Simulation summary

zirconium(01-12) (#166) / r²SCAN+D4 / surface energy γ: 1.78 J/m2 [experiment: Zr (α (hcp), P63/mmc): mean surface energy = 1.9 J/m²]
Mg2BeSiB2C2(01-12) (#156) / r2SCAN / surface energy γ: 1.58 J/m2